Computed values

Compound & Space group & Case & Method & Remark & m_e* [m_e] \\
\hline
orthorhombic K₂Mg₃GeP₄ & C222 & - & PBEsol & - & 0.40 \\
tetragonal Na₅AuO₂Te & P4/mmm & - & TASK & - & 0.81 \\
orthorhombic ScIn₂Ga₂N₅ & Imm2 & - & BEEF-vdW & - & 0.14 \\
tetragonal RbNaLi₂S₂ & P4mm & - & r2SCAN & - & 0.40 \\
cubic Rb₂AgBiCl₆ (rubidium silver bismuth chloride) & Fm3̄m & same cell size and shape as Cs₂AgBiCl₆ & mBJ & - & 0.50 \\
hexagonal Sr₂Ag₂PAs & P6̄m2 & - & HSE06 & - & 0.06 \\
trigonal Cd₃ZnSTe₃ & P3m1 & - & LDA & - & 0.06 \\
trigonal LiRhS₂ & P3̄m1 & - & r2SCAN+D3(BJ) & - & 0.60 \\
Ba2CdO3 & Immm & - & PBEsol+U & doubtful & 0.58 \\
tetragonal Ba₂MgS₂Br₂ & I4/mmm & - & PBEsol & - & 0.71 \\
rhombohedral BAlPSb & R3m & - & LDA & - & 0.30 \\
trigonal Ba₂MgS₃ & P3̄m1 & - & LDA & - & 0.44 \\